Task: estimate the rev-vdW-DF2 result for hexagonal TaWTe4 [P-6m2] (-2% biaxial strain parallel to (0001)).
Answer: density of electronic states g(E) within roughly 0.2 eV on either side of the Fermi level 0.641 states/eV per atom and avg. in-plane stress (+ = tension) -3.072 GPa

Task: estimate the PBE result for NiAs-type CoAs.
Answer: density of electronic states g(E) within roughly 0.2 eV on either side of the Fermi level 0.670 states/eV per atom, Drude ħω_p (rms average over x, y and z) 5.550 eV, in-plane Drude plasma frequency 5.796 eV, ħω_p,c 5.023 eV, orientation-averaged ρλ product 8.291 10⁻¹⁶ Ω m² and in-plane ρλ product 7.623 10⁻¹⁶ Ω m²

Task: estimate the SCAN result for monoclinic Nb2CoAlS2 [Pm].
Answer: density of electronic states g(E) within roughly 0.2 eV on either side of the Fermi level 0.341 states/eV per atom

Q: What does PBE give for cubic GeTe [Fm-3m]?
A: The computed direct gap E_g,dir is 0.375 eV.

Q: What does PBE give for monoclinic GaAlN2 [Cm] (+2% equibiaxial strain in (010), other strain components zero)?
A: The avg. NN distance r_NN is 1.942 Å, the minimum distance from Ga to its nearest neighbors is 1.975 Å and the maximum distance from Ga to its first-shell neighbors is 2.008 Å.

Task: estimate the PBE result for cubic Ga3Li [Pm-3m] (-1.6% biaxial strain parallel to (111)).
Answer: density of electronic states g(E) within roughly 0.2 eV on either side of the Fermi level 0.369 states/eV per atom, E(ε) − E(0) 1.682 meV atom⁻¹ and avg. in-plane stress (+ = tension) -1.269 GPa

Task: estimate the PW91 result for hexagonal CsTiBr3 [P63/mmc] (remark: doubtful: the k-mesh, or the interpolation on it, may be too coarse).
Answer: largest local spin magnetic moment μ_spin 1.245 μ_B

Q: What does PET-MAD-S 1.6 (machine-learned potential) give for hexagonal TiNbAlC [P-6m2]?
A: The average volume per atom is 14.1 Å3/atom.